Computed values

r2SCAN run on Mn2Pt9Cu (P4/mmm) finished: formation energy = -0.39 eV/atom
r2SCAN run on Ca4InSn2 (R-3m, #166) finished: elastic constant (C11) = 65.7 GPa, elastic constant (C12) = 24.1 GPa, elastic constant (C13) = 16.4 GPa, elastic constant (C33) = 66.0 GPa, elastic constant (C44) = 21.3 GPa, elastic constant (C14) = -3.6 GPa
r2SCAN run on EuMg2H6 (P4/mmm, #123) finished: states at the Fermi level per eV per atom of its element (Eu 5d) = 0.008, states at the Fermi level per eV per atom of its element (Eu 4f) = 0.081, states at the Fermi level per eV per atom of its element (H 1s) = 0.001
r2SCAN run on La6CoRu2Au (R3, #146) finished: shear modulus = 13.2 GPa, Young's modulus = 35.9 GPa, Poisson ratio = 0.36, density = 7.30 g/cm³, hydrostatic bulk modulus = 43.4 GPa, universal anisotropy index = 0.86
r2SCAN run on CeGaSe2 (P21/m, #11) finished: electron density of states mass = 7.5 m_e, effective density of conduction states at 300 K = 5.1e+20 per cm³, distance to the next conduction band of its spin = 0.00 eV, hole mass = 36 m_e, hole density of states mass = 19 m_e, effective density of valence states at 300 K = 2.1e+21 per cm³
r2SCAN+rVV10 run on La6BiSb3Te2 (C2/m) finished: nearest neighbours (La–Sb) = 3.22 Å, nearest neighbours (La–Bi) = 3.28 Å, nearest neighbours (La–Te) = 3.29 Å
r2SCAN run on Sr2GdOsO6 (P21/c, #14) finished: sizes of spin moments (with spin-orbit coupling, Gd) = 6.79 μB, sizes of spin moments (with spin-orbit coupling, Os) = 1.33 μB
r2SCAN run on Y3Ag2Ga4 (C2/m, #12) finished: interband ε2 (0.5 eV) = 36, interband ε2 (0.75 eV) = 24, interband ε2 (1 eV) = 25, interband ε2 (1.25 eV) = 40, interband ε2 (1.5 eV) = 28, interband ε2 (2 eV) = 16
r2SCAN run on Zr3Ni2Zn9 (Immm) finished: mean Bader charge (Zr) = 1.49 e, mean Bader charge (Ni) = -0.58 e, mean Bader charge (Zn) = -0.37 e
r2SCAN run on Ca2NiGe3 (Fmmm, #69) finished: interband ε2 (3 eV) = 12, interband ε2 (5 eV) = 8.4
r2SCAN run on InNb(PO4)2(SO4) (Cc) finished: electron effective mass = 4.80 m_e
r2SCAN run on LaPdGeP (P4/nmm, #129) finished: absorption of a small sphere in water (400 to 700 nm) = 11 μm²/μm³, absorption of a small sphere in water (700 to 1350 nm) = 11 μm²/μm³